First-principles data

cesium titanium sulfide Cs2TiS3 (space group #63)
functional: DFT-PBEsol
calculated density: 3.78 g/cm³

Fe2HF7 (space group I41md)
functional: a study of an altermagnet's splitting in HSE06 (with r2SCAN+U's k-mesh correction)
average altermagnetic splitting ⟨ΔE⟩ from HSE06: 0.041 eV